Computed values

a free-standing (101) film of 8 cation layers cut from polar orthorhombic (Pca21) ZrO2, polar axis c, with 3 × (O replaced by NH) on each face per 37 Å² cell, faces named by its polarization as cut; r2SCAN+rVV10 (remark: not checked against measurements; the film left that phase as it relaxed, and what it became depends on the search); effective CN in cation plane 1, counted from the surface toward which the polarization points: 5.4; effective CN in cation plane 2, counted from the surface toward which the polarization points: 6.1; effective CN in cation plane 3, counted from the surface toward which the polarization points: 6.7; effective CN in cation plane 4, counted from the surface toward which the polarization points: 6.5; effective CN in cation plane 5, counted from the surface toward which the polarization points: 6.5; effective CN in cation plane 6, counted from the surface toward which the polarization points: 6.7
reaction Rh(hfac)(CO)2(g) + 5/4 N2H4(g) → Rh(s) + CF3CHO(g) + 2 HCN(g) + 3 CO(g) + 1/4 N2(g) + 3 HF(g), hfac: hexafluoroacetylacetonate; optB88-vdW//rev-vdW-DF2 (remark: this method missed its lab check, putting depositions too far uphill); E_elec(products) − E_elec(reactants): 3.22 eV; Gibbs reaction energy at 200 °C, all gases at 1 bar each: -2.63 eV; Gibbs reaction energy at 300 °C, all gases at 1 bar each: -3.72 eV; Gibbs reaction energy at 400 °C, all gases at 1 bar each: -4.81 eV
fluorinated (-111) facet of m-ZrO2 carrying 18.0 F per square nanometre, reaction Zr* + 4 F* + 4 HBr(g) → Zr vacancy + ZrBr4(g) + 4 HF(g) at a top Zr atom (originally bonded to already come out onto the surface, 6.4 Å from its site, and has 6 F), after surface restructuring, in a cell of 1.33 nm²; RPBE//r2SCAN+rVV10 (remark: r2SCAN+rVV10 missed its lab check on which materials etch; the surface has many rebuilt forms, and lower ones may exist; the surface is metastable, as it has a lower form); ΔE_rxn per atom removed (overall reaction): 1.83 eV
clean and atomically smooth fcc Ir(221) surface, (1×1) surface cell; r2SCAN meta-GGA (remark: not checked against measurements); interband reflection fraction for electrons: 0.41
cleavage of the Ge–O bond by HF in water for the GeF3-OSiH3 cluster model of oxidized SiGe, associative attack at 1 molar etchant, with 3 more water molecules included explicitly; PBE0-D3(BJ)/SMD//B3LYP-D4 (remark: this method missed its lab check); Gibbs free energy of association of the separated reactants into the reactant complex at 25 °C: 35.3 kJ mol⁻¹; free energy of intermediate 1 (adduct) at 25 °C with respect to the separated reactants: -11.6 kJ mol⁻¹; Gibbs free energy of TS2 (Ge–F bond formation with H transfer) relative to the separated reactants at 25 °C: 6.0 kJ mol⁻¹; Gibbs free energy of the second intermediate (adduct) relative to the separated reactants at 25 °C: -30.9 kJ mol⁻¹; Int3 adduct free energy vs. free reactants (25 °C): -39.3 kJ mol⁻¹; free energy ΔG of the fourth reaction intermediate referenced to infinitely separated reactants (adduct, 25 °C): -15.7 kJ mol⁻¹
InGaZnO4 (amorphous, quench rate = 3 K/ps), H atom (of a hydroxyl; nearest O at 1.004 and 1.67 Å; its O has Ga at 1.84 Å (which has 4 O), In at 2.12 Å (5 O)) at interstitial H (charge +1; as a hydroxyl; nearest metals Ga at 2.4 Å, In at 2.6 Å, Zn at 2.7 Å, Zn at 2.7 Å and Ga at 2.9 Å); r2SCAN meta-GGA (remark: such values missed their lab check, which had only other elements; a learned potential made the glass); quadrupolar coupling C_Q(²H): 0.185 MHz; EFG tensor asymmetry: 0.10
adsorbed OC(O)C(O)CC(O)O on Cu(111); rev-vdW-DF2 (remark: this method missed its lab check); formation energy (gas-phase references: H2O, CH4, H2): 8.80 eV
clean NiAl(110), etch step HCl(g) → Cl (on 1 Al and 2 Ni) + H (on 1 Al and 1 Ni) (HCl breaking its H-Cl bond), surface area of 0.92 nm² per cell; rev-vdW-DF2//r2SCAN+rVV10 (remark: not checked against measurements); intrinsic barrier from the adsorbed state: 0.13 eV; E_TS relative to the separated reactants: -0.10 eV; activation energy of the reverse reaction: 1.03 eV
gas-phase dissociative electron attachment e⁻ + CuCp(NMe3) → Cu(NMe3)⁻ (as loosely held pieces) + Cp; ωB97M-V//ωB97X-D3(BJ) (remark: not checked against measurements); E_th (thermochemical, 0 K): 2.64 eV
rhodium aluminide (space group Pm-3m), Cl interstitial, most stable position, Cl coordination: 2 Al + 4 Rh; r2SCAN meta-GGA; nearest Cl–Al separation: 2.10 Å; nearest Cl–Rh separation: 2.20 Å; distance between the Cl atom and the closest Al site of the perfect lattice: 1.61 Å
silicon-I, complex of the H interstitial and a substitutional B atom, trigonal C_3v center, charge q = 0; PBEsol at r2SCAN's lattice; H-B bond distance at the defect in the 64-site cell with one k-point: 1.323 Å
WSe2 bilayer in the fully eclipsed AA configuration (AbA AbA), anion sites in capitals, lowest plane first, at a biaxial strain of +4%; DFT-LDA (remark: not checked against measurements); energy relative to AbA BcB stacking: 82.72 meV per unit cell; interlayer separation measured between the facing planes of atoms: 3.801 Å
gaseous CoI2, name: cobalt diiodide; ωB97X-D3(BJ); ZPE: 0.039 eV
Al2Ca (space group Fd-3m), off-center Cl on Al's site; r2SCAN meta-GGA; Ω_rel (supercell size: 192 sites): 13.2 Å^3; separation between the defect atom and its nearest Al neighbour: 2.54 Å; off-center displacement of the Cl defect atom: 0.86 Å; net atomic charge of the Cl defect atom from Bader analysis: -1.00 e
H at an interstitial site in amorphous In-Zn oxide (In:Zn = 1:5 at. ratio), mean of O bonded to 3 In and 1 Zn; r2SCAN meta-GGA (remark: a learned potential made the glass; not checked against measurements); energy offset from the mean O site, q = +1: 0.09 eV
gas-phase dissociative electron attachment e⁻ + InEt2Cl → InEtCl + C2H5⁻; r2SCAN-D4//ωB97X-D3(BJ) (remark: not checked against measurements); E_th (thermochemical, 0 K): 2.50 eV